Calculated properties

Q: What does r²SCAN give for Ti5Mn4Ag in No. 123?
A: The interband ε2 at 0.5 eV is 69, the interband ε2 at 0.75 eV is 53, the interband ε2 at 1 eV is 37, the interband ε2 at 1.25 eV is 29, the interband ε2 at 1.5 eV is 24 and the interband ε2 at 2 eV is 24.

Q: What does r²SCAN give for BaHfCuAs3 in No. 63?
A: The N(EF) with SOC is 0.17 per eV per atom.

Task: estimate the r²SCAN result for Sc4In2CN in No. 164 (remark: metallic, and in good metals electrons carry most of the heat).
Answer: carrier thermal conductivity at 300 K according to the Wiedemann–Franz law 27 W m⁻¹ K⁻¹, K/G 1.45, longitudinal wave speed cL 6.12 km/s, shear-wave speed cs 3.67 km/s, mean sound velocity vm 4.06 km/s, θD 463 K and minimal lattice thermal conductivity (k_min) 1.1 W m⁻¹ K⁻¹

Task: estimate the r²SCAN result for ScZr5Rh6 in No. 65.
Answer: average Bader volume of Sc 10.3 Å3, average Bader volume of Zr 13.5 Å3 and average Bader volume of Rh 22.0 Å3

Q: What does r²SCAN give for VRhIr in Cmcm?
A: The stiffness coefficient c11 is 427 GPa, the stiffness coefficient c12 is 213 GPa, the stiffness coefficient c13 is 262 GPa, the stiffness coefficient c22 is 448 GPa, the stiffness coefficient c23 is 215 GPa and the stiffness coefficient c33 is 398 GPa.

Q: What does r²SCAN give for BaLaAu2 in No. 31?
A: The La–Au nearest-neighbor distance is 3.11 Å and the Ba–Au nearest-neighbor distance is 3.35 Å.

Q: What does r²SCAN give for Cr3SnN in No. 115?
A: The Sn-site Vzz is 4.47 ×10²¹ V/m², the EFG asymmetry parameter η at the Sn site is 0.00, the N-site Vzz is -0.92 ×10²¹ V/m², the EFG asymmetry parameter η at the N site is 0.00, the modulus of the nitrogen nuclear quadrupole coupling e²Qq/h is 0.455 MHz and the highest N NQR frequency is 0.341 MHz.

Q: What does r²SCAN+U give for RbPu2Br6 in No. 162?
A: The Js is 0.34 T.

Task: estimate the r²SCAN result for BaHf2CuP4 in No. 63.
Answer: interband ε2 at 0.5 eV 24, interband ε2 at 0.75 eV 14, interband ε2 at 1 eV 16, interband ε2 at 1.25 eV 11, interband ε2 at 1.5 eV 10 and interband ε2 at 2 eV 15

Q: What does r²SCAN give for Ba2Pd5In4 in Fmmm?
A: The indium 5p occupation number per atom is 2.2 and the centre of gravity of the occupied In 5p states with respect to the Fermi energy is -2.62 eV.

Q: What does r²SCAN+rVV10 give for C4H14GaN in Pnma?
A: The DOS effective mass md* of the conduction band is 1.5 m0, the NC (300 K) is 4.8e+19 cm^-3, the energy difference between the first and second conduction bands is 0.00 eV, the effective hole mass is 13 m0, the mh* (DOS) is 14 m0 and the effective density of states for holes at T = 300 K is 1.2e+21 cm^-3.

Task: estimate the HSE06 result for MoP2O7 in No. 4.
Answer: maximum absolute local magnetic moment on Mo (atomic-sphere integration) 1.12 μB

Q: What does r²SCAN give for AcBi2O4Br in No. 123?
A: The actinium 5f occupation number per atom is 0.5, the VBM-referenced center of mass of the occupied Ac 5f partial DOS is -2.25 eV, the oxygen 2p occupation number per atom is 4.9, the VBM-referenced center of mass of the occupied O 2p partial DOS is -1.91 eV, the bromine 4p occupation number per atom is 5.6 and the VBM-referenced center of mass of the occupied Br 4p partial DOS is -1.30 eV.

Q: What does r²SCAN+rVV10 give for TlBaAsS4 in P21/m?
A: The mean Bader effective charge QB of Tl is 0.67 e, the mean Bader effective charge QB of Ba is 1.51 e, the mean Bader effective charge QB of As is 1.16 e and the mean Bader effective charge QB of S is -0.84 e.

Task: estimate the r²SCAN+rVV10 result for C11H11N3O7 in No. 2.
Answer: average Bader volume of C 7.8 Å3, average Bader volume of H 4.0 Å3, average Bader volume of O 17.1 Å3 and average Bader volume of N 15.2 Å3

Q: What does r²SCAN+U give for SrMn4O8 in C2/m?
A: The K/G is 1.81, the longitudinal wave speed cL is 6.01 km/s, the shear-wave speed cs is 3.39 km/s, the mean sound velocity vm is 3.77 km/s, the θD is 467 K and the minimal lattice thermal conductivity (k_min) is 1.2 W m⁻¹ K⁻¹.